Simulation summary

YRh₄O₈ (space group No. 166)
functional: r2SCAN
unscreened plasma frequency: 0.48 eV
root-mean-square Fermi velocity: 1.50 ×10⁵ m/s
ρλ: 351 ×10⁻¹⁶ Ω m²
minimum unscreened plasma frequency: 0.09 eV
largest principal value of ω_p: 0.59 eV
best-axis ρλ: 241 ×10⁻¹⁶ Ω m²